DFT results

Q: What does DD-r2SCAN give for Ag on Ga's site in InGaZnO4 (P2/m) (with its cations ordered, net spin 1 μB at charge +1 and 0 μB at charge 0) (remark: such barriers missed their lab check, and real ones can be far lower)?
A: The Marcus barrier for electron capture in charge state +1 is 1.17 eV, the classical hole capture barrier at charge 0 from the configuration coordinate diagram is 0.00 eV and the Marcus barrier for valence-band hole capture by the 0 charge state is 0.00 eV.

Task: estimate the HISS result for lead incorporated on the silicon sublattice in low quartz (silicon(IV) oxide) (net spin 1 μB at charge -1 and 0 μB at charge -2) (remark: other motions may carry the capture; one vibration describes it poorly; such barriers missed their lab check, and real ones can be far lower).
Answer: Marcus barrier for electron capture in charge state -1 0.20 eV

Task: estimate the r2SCAN result for a vacant oxygen site in m-hafnium(IV) oxide (on the O site with 3 Hf neighbours at a mean 2.08 Å, net spin 0 μB at charge +2 and 1 μB at charge +1) (remark: such barriers missed their lab check, and real ones can be far lower).
Answer: Marcus barrier for electron capture in charge state +2 0.06 eV

Q: What does HISS give for potassium incorporated on the gallium sublattice in wurtzite gallium mononitride (net spin 0 μB at charge +2 and 1 μB at charge +1) (remark: the spin is unsure; may be a broken-symmetry spin state; other motions may carry the capture; such barriers missed their lab check, and real ones can be far lower)?
A: The Marcus barrier for electron capture in charge state +2 is 2.19 eV.

Task: estimate the HSE06 result for substitutional beryllium in diamond cubic elemental silicon (Fd-3m) (net spin 0 μB at charge 0 and 1 μB at charge -1) (remark: the spin is unsure; other motions may carry the capture; depends on the cell's size; such barriers missed their lab check, and real ones can be far lower).
Answer: Marcus barrier for valence-band hole capture by the -1 charge state 0.05 eV

Q: What does HSE06 give for Ni on In's site in bixbyite In2O3 (Ia-3) (on the In site with 6 O neighbours at a mean 2.18 Å, net spin 1 μB at charge 0 and 2 μB at charge -1) (remark: the host also self-traps holes; such barriers missed their lab check, and real ones can be far lower)?
A: The Marcus barrier for valence-band hole capture by the -1 charge state is 0.03 eV.

Task: estimate the DD-r2SCAN result for a carbon divacancy in 4H-carborundum (on the quasi-cubic site of C and the quasi-cubic site of C, net spin 1 μB at charge +1 and 0 μB at charge 0) (remark: such barriers missed their lab check, and real ones can be far lower).
Answer: Marcus barrier for electron capture in charge state +1 0.62 eV and Marcus barrier for valence-band hole capture by the 0 charge state 0.84 eV

Q: What does DD-r2SCAN give for a vacant gallium site in β-gallium sesquioxide (on the Ga site with 4 O neighbours at a mean 1.84 Å, net spin 2 μB at charge -1 and 1 μB at charge -2, in a metastable form at charge -2) (remark: one charge is never the lowest (negative U); the host also self-traps holes; such barriers missed their lab check, and real ones can be far lower)?
A: The Marcus barrier for valence-band hole capture by the -2 charge state is 0.52 eV.

Task: estimate the HSE06 result for an interstitial iron atom in beta-trisilicon tetranitride (net spin 2 μB at charge 0 and 3 μB at charge -1, in a metastable form at charge 0) (remark: a lower electronic state was found; other motions may carry the capture; such barriers missed their lab check, and real ones can be far lower).
Answer: Marcus barrier for electron capture in charge state 0 1.12 eV

Q: What does DD-r2SCAN give for selenium incorporated on the oxygen sublattice in alpha-aluminum(III) oxide (R-3c) (net spin 1 μB at charge +3 and 0 μB at charge +2, in a metastable form at charge +3 and +2) (remark: one charge is never the lowest (negative U); one vibration describes it poorly; such barriers missed their lab check, and real ones can be far lower)?
A: The Marcus barrier for electron capture in charge state +3 is 1.97 eV.

Q: What does HSE06 give for an interstitial fluorine atom in monoclinic zirconium(IV) oxide (net spin 1 μB at charge 0 and 0 μB at charge -1, in a metastable form at charge 0) (remark: from an extrapolated curve; such barriers missed their lab check, and real ones can be far lower)?
A: The Marcus barrier for electron capture in charge state 0 is 1.08 eV.

Q: What does DD-r2SCAN give for substitutional titanium in diamond-cubic germanium (net spin 1 μB at charge -1 and 2 μB at charge -2, in a metastable form at charge -1) (remark: it has rearranged away from the named sites; a lower state was found; one charge would lose its carrier to a band; this level is far from its measurements; such barriers missed their lab check, and real ones can be far lower)?
A: The Marcus barrier for electron capture in charge state -1 is 0.12 eV and the Marcus barrier for valence-band hole capture by the -2 charge state is 2.35 eV.

Task: estimate the r2SCAN result for substitutional gallium in cubic diamond (carbon) (net spin 2 μB at charge +1 and 1 μB at charge 0) (remark: the carrier changes its orbital on the way; one charge would lose its carrier to a band; such barriers missed their lab check, and real ones can be far lower).
Answer: Marcus barrier for valence-band hole capture by the 0 charge state 0.08 eV

Q: What does DD-r2SCAN give for interstitial germanium in zinc-blende Si₀.₅Ge₀.₅ (an ordered alloy, net spin 0 μB at charge +2 and 1 μB at charge +1) (remark: one charge is never the lowest (negative U); such barriers missed their lab check, and real ones can be far lower)?
A: The Marcus barrier for electron capture in charge state +2 is 0.20 eV, the classical hole capture barrier at charge +1 from the configuration coordinate diagram is 1.37 eV and the Marcus barrier for valence-band hole capture by the +1 charge state is 1.10 eV.